Calculated properties

Calculations on EuMn₂As₂ (P3̄m1) with r2SCAN yield an imaginary part of the dielectric constant due to interband transitions at 3 eV of 10 and an imaginary part of the dielectric constant due to interband transitions at 5 eV of 7.7.
Calculations on YPd₆Au₅ (Cmmm) with r2SCAN yield an imaginary part of the dielectric constant due to interband transitions at 3 eV of 15 and an imaginary part of the dielectric constant due to interband transitions at 5 eV of 6.0.
With r²SCAN+rVV10, we obtain for LaPdBi₂ (P4/nmm) an imaginary part of the dielectric constant due to interband transitions at 0.5 eV of 101, an imaginary part of the dielectric constant due to interband transitions at 0.75 eV of 53, an imaginary part of the dielectric constant due to interband transitions at 1 eV of 24, an imaginary part of the dielectric constant due to interband transitions at 1.25 eV of 13, an imaginary part of the dielectric constant due to interband transitions at 1.5 eV of 10 and an imaginary part of the dielectric constant due to interband transitions at 2 eV of 13.
Calculations on Ni5Cu2Zn5 (C2/m) with r2SCAN yield an imaginary part of the dielectric constant due to interband transitions at 3 eV of 11 and an imaginary part of the dielectric constant due to interband transitions at 5 eV of 6.8.
With r2SCAN, we obtain for SrMg₃Cu (P2₁/m) an imaginary part of the dielectric constant due to interband transitions at 3 eV of 5.1 and an imaginary part of the dielectric constant due to interband transitions at 5 eV of 1.7.
Calculations on Ta₃SnC₂ (P6₃/mmc) with r2SCAN yield an imaginary part of the dielectric constant due to interband transitions at 3 eV of 13 and an imaginary part of the dielectric constant due to interband transitions at 5 eV of 12.
Calculations on CaGa (Pnma) with r2SCAN yield an imaginary part of the dielectric constant due to interband transitions at 0.5 eV of 54, an imaginary part of the dielectric constant due to interband transitions at 0.75 eV of 26, an imaginary part of the dielectric constant due to interband transitions at 1 eV of 23, an imaginary part of the dielectric constant due to interband transitions at 1.25 eV of 20, an imaginary part of the dielectric constant due to interband transitions at 1.5 eV of 20 and an imaginary part of the dielectric constant due to interband transitions at 2 eV of 13.
Calculations on CoNi2 (I41/amd) with r2SCAN yield an imaginary part of the dielectric constant due to interband transitions at 0.5 eV of 82, an imaginary part of the dielectric constant due to interband transitions at 0.75 eV of 52, an imaginary part of the dielectric constant due to interband transitions at 1 eV of 37, an imaginary part of the dielectric constant due to interband transitions at 1.25 eV of 30, an imaginary part of the dielectric constant due to interband transitions at 1.5 eV of 27 and an imaginary part of the dielectric constant due to interband transitions at 2 eV of 23.
With r2SCAN, we obtain for Ni₅S₈ (F4̄3m) an imaginary part of the dielectric constant due to interband transitions at 3 eV of 10 and an imaginary part of the dielectric constant due to interband transitions at 5 eV of 4.5.
With r2SCAN, we obtain for BaZn₃Ge₂ (C2/m) an imaginary part of the dielectric constant due to interband transitions at 0.5 eV of 43, an imaginary part of the dielectric constant due to interband transitions at 0.75 eV of 40, an imaginary part of the dielectric constant due to interband transitions at 1 eV of 30, an imaginary part of the dielectric constant due to interband transitions at 1.25 eV of 25, an imaginary part of the dielectric constant due to interband transitions at 1.5 eV of 23 and an imaginary part of the dielectric constant due to interband transitions at 2 eV of 25.
Calculations on Y₅Ru₄Sn (P4/mmm) with r2SCAN yield an imaginary part of the dielectric constant due to interband transitions at 0.5 eV of 54, an imaginary part of the dielectric constant due to interband transitions at 0.75 eV of 30, an imaginary part of the dielectric constant due to interband transitions at 1 eV of 35, an imaginary part of the dielectric constant due to interband transitions at 1.25 eV of 21, an imaginary part of the dielectric constant due to interband transitions at 1.5 eV of 17 and an imaginary part of the dielectric constant due to interband transitions at 2 eV of 14.
Calculations on Rb2Hg2SnI4 (I4/mmm) with r²SCAN+rVV10 yield an imaginary part of the dielectric constant due to interband transitions at 3 eV of 5.3 and an imaginary part of the dielectric constant due to interband transitions at 5 eV of 4.3.
With r2SCAN, we obtain for Ba₃Ag₃Al₈ (Immm) an imaginary part of the dielectric constant due to interband transitions at 0.5 eV of 61, an imaginary part of the dielectric constant due to interband transitions at 0.75 eV of 39, an imaginary part of the dielectric constant due to interband transitions at 1 eV of 25, an imaginary part of the dielectric constant due to interband transitions at 1.25 eV of 25, an imaginary part of the dielectric constant due to interband transitions at 1.5 eV of 24 and an imaginary part of the dielectric constant due to interband transitions at 2 eV of 23.
Calculations on Zr₈Cu₃Ag (P4/mmm) with r2SCAN yield an imaginary part of the dielectric constant due to interband transitions at 0.5 eV of 53, an imaginary part of the dielectric constant due to interband transitions at 0.75 eV of 53, an imaginary part of the dielectric constant due to interband transitions at 1 eV of 36, an imaginary part of the dielectric constant due to interband transitions at 1.25 eV of 36, an imaginary part of the dielectric constant due to interband transitions at 1.5 eV of 30 and an imaginary part of the dielectric constant due to interband transitions at 2 eV of 22.
With r²SCAN+rVV10, we obtain for La₄YBi₅ (I4/m) an imaginary part of the dielectric constant due to interband transitions at 0.5 eV of 2.5, an imaginary part of the dielectric constant due to interband transitions at 0.75 eV of 11, an imaginary part of the dielectric constant due to interband transitions at 1 eV of 12, an imaginary part of the dielectric constant due to interband transitions at 1.25 eV of 14, an imaginary part of the dielectric constant due to interband transitions at 1.5 eV of 12 and an imaginary part of the dielectric constant due to interband transitions at 2 eV of 11.
Calculations on Ni₅Al₂Ge (I4/mmm) with r2SCAN yield an imaginary part of the dielectric constant due to interband transitions at 0.5 eV of 56, an imaginary part of the dielectric constant due to interband transitions at 0.75 eV of 58, an imaginary part of the dielectric constant due to interband transitions at 1 eV of 60, an imaginary part of the dielectric constant due to interband transitions at 1.25 eV of 35, an imaginary part of the dielectric constant due to interband transitions at 1.5 eV of 23 and an imaginary part of the dielectric constant due to interband transitions at 2 eV of 17.
With r2SCAN, we obtain for B2 YAg an imaginary part of the dielectric constant due to interband transitions at 3 eV of 5.6 and an imaginary part of the dielectric constant due to interband transitions at 5 eV of 5.3.
With r2SCAN, we obtain for Pd₈Au₂As (P4/mmm) an imaginary part of the dielectric constant due to interband transitions at 3 eV of 10 and an imaginary part of the dielectric constant due to interband transitions at 5 eV of 5.0.
With r2SCAN, we obtain for Nb₁₂IrAl₃ (Pmmm) an imaginary part of the dielectric constant due to interband transitions at 3 eV of 19 and an imaginary part of the dielectric constant due to interband transitions at 5 eV of 11.
Calculations on SrRhZn₂ (Cmcm) with r2SCAN yield an imaginary part of the dielectric constant due to interband transitions at 3 eV of 7.1 and an imaginary part of the dielectric constant due to interband transitions at 5 eV of 4.1.
With r²SCAN+rVV10, we obtain for La6P2NS3 (C2/m) an imaginary part of the dielectric constant due to interband transitions at 3 eV of 5.0 and an imaginary part of the dielectric constant due to interband transitions at 5 eV of 7.0.
Calculations on V₂Ga₃Al₄ (C2/m) with r2SCAN yield an imaginary part of the dielectric constant due to interband transitions at 3 eV of 26 and an imaginary part of the dielectric constant due to interband transitions at 5 eV of 17.
With r²SCAN+rVV10, we obtain for Bi₂InSe₄ (R3̄m) an imaginary part of the dielectric constant due to interband transitions at 0.5 eV of 1.3, an imaginary part of the dielectric constant due to interband transitions at 0.75 eV of 12, an imaginary part of the dielectric constant due to interband transitions at 1 eV of 10, an imaginary part of the dielectric constant due to interband transitions at 1.25 eV of 12, an imaginary part of the dielectric constant due to interband transitions at 1.5 eV of 18 and an imaginary part of the dielectric constant due to interband transitions at 2 eV of 14.
Calculations on PdIn₆Bi₂ (P6̄2m) with r²SCAN+rVV10 yield an imaginary part of the dielectric constant due to interband transitions at 3 eV of 10 and an imaginary part of the dielectric constant due to interband transitions at 5 eV of 3.4.
Calculations on CrZn₂Al (P4/mmm) with r2SCAN yield an imaginary part of the dielectric constant due to interband transitions at 0.5 eV of 42, an imaginary part of the dielectric constant due to interband transitions at 0.75 eV of 42, an imaginary part of the dielectric constant due to interband transitions at 1 eV of 30, an imaginary part of the dielectric constant due to interband transitions at 1.25 eV of 27, an imaginary part of the dielectric constant due to interband transitions at 1.5 eV of 25 and an imaginary part of the dielectric constant due to interband transitions at 2 eV of 21.
With r2SCAN, we obtain for CrB-type HfPt an imaginary part of the dielectric constant due to interband transitions at 0.5 eV of 48, an imaginary part of the dielectric constant due to interband transitions at 0.75 eV of 48, an imaginary part of the dielectric constant due to interband transitions at 1 eV of 45, an imaginary part of the dielectric constant due to interband transitions at 1.25 eV of 31, an imaginary part of the dielectric constant due to interband transitions at 1.5 eV of 23 and an imaginary part of the dielectric constant due to interband transitions at 2 eV of 19.
Calculations on Sc₄PdInGa₂ (R3̄m) with r2SCAN yield an imaginary part of the dielectric constant due to interband transitions at 3 eV of 14 and an imaginary part of the dielectric constant due to interband transitions at 5 eV of 11.
With r2SCAN, we obtain for Ba₄SrSb₃O₁₂ (Im3̄m) an imaginary part of the dielectric constant due to interband transitions at 3 eV of 0.09 and an imaginary part of the dielectric constant due to interband transitions at 5 eV of 1.7.
With r2SCAN, we obtain for Ni8Sn (I4/mmm) an imaginary part of the dielectric constant due to interband transitions at 0.5 eV of 86, an imaginary part of the dielectric constant due to interband transitions at 0.75 eV of 42, an imaginary part of the dielectric constant due to interband transitions at 1 eV of 37, an imaginary part of the dielectric constant due to interband transitions at 1.25 eV of 33, an imaginary part of the dielectric constant due to interband transitions at 1.5 eV of 28 and an imaginary part of the dielectric constant due to interband transitions at 2 eV of 18.
Calculations on ErNiAl4 (Cmcm) with r2SCAN yield an imaginary part of the dielectric constant due to interband transitions at 3 eV of 19 and an imaginary part of the dielectric constant due to interband transitions at 5 eV of 8.0.
Calculations on LaPt2ZnGa2 (P-3m1) with r2SCAN yield an imaginary part of the dielectric constant due to interband transitions at 0.5 eV of 70, an imaginary part of the dielectric constant due to interband transitions at 0.75 eV of 34, an imaginary part of the dielectric constant due to interband transitions at 1 eV of 19, an imaginary part of the dielectric constant due to interband transitions at 1.25 eV of 17, an imaginary part of the dielectric constant due to interband transitions at 1.5 eV of 15 and an imaginary part of the dielectric constant due to interband transitions at 2 eV of 14.
With r2SCAN, we obtain for Y₂IrSb (Amm2) an imaginary part of the dielectric constant due to interband transitions at 3 eV of 13 and an imaginary part of the dielectric constant due to interband transitions at 5 eV of 9.5.